Formula & Symmetry & Case & lab value & Method & Result \\
\hline
2H-WS2 & P63/mmc & - & band gap = 1.3 eV (approximate) & HSE06+D3(BJ) & calculated E$_{g}$ 1.56 eV \\
Te4Bi3AsSe2 & Cm & - & - & r2SCAN+D4+SOC & E$_{form}$ -0.19 eV/atom \\
AgBi2AsS2 & I-4m2 & at 1 GPa & - & PBEsol & average volume per atom 26.1 Å^3/atom \\
Ta8AlGaGe2 & P422 & -2.4% biaxial strain in the (001) plane & - & HISS+SOC & calculated E$_{g}$ 0.00 eV \\